crystal  space group  case  theory  remark  E_f [eV]  lab value
W2TaN3  P-6m2, No. 187  Ta_W⁰ center, vs. pure elements, 24 atoms/cell  r2SCAN  doubtful: it includes the strain energy of another functional's geometry  -2.6  -
TiZrSi4  Amm2, No. 38  V_Si⁰ center (site 2 of 4), vs. pure elements, 30 atoms/cell  r2SCAN  -  1.1  -
indium arsenide  -  As_i⁰ center, in the arsenic-rich limit, using a cell of 32 atoms  r2SCAN  doubtful: it includes the strain energy of another functional's geometry  2.5  -
Bi2BrI5  Cm, No. 8  Br_i⁰ center, vs. pure elements, 24 atoms/cell  LDA  doubtful  0.2  -
CdInGaO4  Imma  neutral Cd-on-In antisite, 28-atom cell, from the pure elements  PBEsol  doubtful: it includes the strain energy of another functional's geometry  2.7  -
MoSiC2  P6_3mc, No. 186  C_Si⁰ center, vs. pure elements, 32 atoms/cell  PET-OMat-S (machine-learned potential)  -  3.2  -
GePb2  I-4m2, No. 119  V_Pb⁰ center (next to 4 Ge), in the lead-rich limit, using a cell of 30 atoms  PET-OMat-S (machine-learned potential)  -  0.6  -
GeSi2  Cm, No. 8  Ge_Si⁰ center (site 2 of 8), in the silicon-rich limit, using a cell of 24 atoms  LDA  -  0.0  -
GaInP2  P3m1, No. 156  P_In⁰ center, vs. pure elements, 36 atoms/cell  r2SCAN  -  2.1  -
trigonal tellurium  -  V_Te⁰ center, (0001) biaxial strain ε = +1%, 27-atom cell, relative to the pure elements  r2SCAN+rVV10  doubtful: it includes the strain energy of another functional's geometry  1.0  Te (P3121): vacancy formation energy = 0.8 eV (single crystal, approximate, from quenched-in acceptor concentration attributed to vacancies, quenching)
zinc rhodium oxide spinel  -  V_Rh⁰ center, vs. pure elements, 56 atoms/cell  SevenNet-l3i5 (machine-learned potential)  -  0.9  -
magnesium silicon arsenide  R-3m, No. 166  Li_i⁰ center, vs. pure elements, 52 atoms/cell  vdW-DF-C09  doubtful: it includes the strain energy of another functional's geometry  0.1  -
Sb4S3Te3  P1, No. 1  V_Te⁰ center (site 3 of 3), vs. pure elements, 40 atoms/cell  MACE-MPA-0+D3(BJ) (machine-learned potential)  -  1.3  -
Al2Ni  P-3m1, No. 164  V_Al⁰ center, in the nickel-rich limit, using a cell of 27 atoms  r2SCAN  -  1.3  -
Al2MgS2Se2  I4_1md, No. 109  Mg_i⁰ center, vs. pure elements, 28 atoms/cell  r2SCAN  doubtful: it includes the strain energy of another functional's geometry  2.3  -
PdBaF4  I4/mcm, No. 140  V_Ba⁰ center, vs. pure elements, 24 atoms/cell  PBEsol  doubtful: it includes the strain energy of another functional's geometry  9.6  -